Crystal, Symmetry, Method, Result
Ni3Fe2(HPO3)4(SeO3)2·2H2O, P-1, r²SCAN+U, formation energy -1.5 eV per atom
rhombohedral YThN2, R-3m, r2SCAN, shear modulus 102 GPa; Young's modulus 254 GPa
Ba2P7Cl, P21/m, HSE06, magnetic moment 0.0 μB per atom
tetragonal MgZnO2, I-42d, r2SCAN, shear modulus 45 GPa; Young's modulus 123 GPa
stannite CuZn2InS4, I-42m, r2SCAN, lattice thermal conductivity along a at 300 K by the Boltzmann equation in r2SCAN 13.61 W/(m K); lattice thermal conductivity along b at 300 K by the Boltzmann equation in r2SCAN 13.61 W/(m K); lattice thermal conductivity along c at 300 K by the Boltzmann equation in r2SCAN 13.44 W/(m K); free path beyond which half of the heat is carried at 300 K by the Boltzmann equation in r2SCAN 233.9 nm; mean lattice thermal conductivity with one isotope of each element at 300 K by the Boltzmann equation in r2SCAN 13.74 W/(m K); share of the heat-carrying phonons' scattering that is by four-phonon collisions at 300 K by the Boltzmann equation in r2SCAN 17.2 %
tetragonal Y2Ru5Ga9, I4/mmm, r2SCAN, magnetic moment 0.0 μB per atom
rhombohedral CdAlSbSe, R3m, r2SCAN, lattice thermal conductivity along a at 300 K by the Boltzmann equation in r2SCAN 9.24 W/(m K); lattice thermal conductivity along b at 300 K by the Boltzmann equation in r2SCAN 9.24 W/(m K); lattice thermal conductivity along c at 300 K by the Boltzmann equation in r2SCAN 7.64 W/(m K); free path beyond which half of the heat is carried at 300 K by the Boltzmann equation in r2SCAN 75.7 nm; mean lattice thermal conductivity with one isotope of each element at 300 K by the Boltzmann equation in r2SCAN 8.89 W/(m K); share of the heat-carrying phonons' scattering that is by four-phonon collisions at 300 K by the Boltzmann equation in r2SCAN 17.5 %
cubic CoSnGe, F-43m, r2SCAN, width of the hyperbolic range of photon energy 0.00 eV; chroma C* 17; lightness L* 80.1; redness a* -10; yellowness b* 14; least plasma energy over polarisations 5.23 eV